Computed values

reduced-density amorphous InGaZnO₄ (ρ = 5.53 g cm⁻³), Ga atom (bonded to 4 O; 3.74 Å from the defect) at interstitial H (charge -1; as a hydroxyl; nearest metals In at 2.6 Å, In at 2.7 Å, In at 2.9 Å, Ga at 3.1 Å and In at 3.3 Å) by r²SCAN (remark: such values missed their lab check; a learned potential made the glass; metals trap two of the electrons, and in HSE06 such forms are almost never as stable as charge +1) → quadrupole coupling C_Q of ⁷¹Ga -22.9 MHz, field-gradient asymmetry η 0.47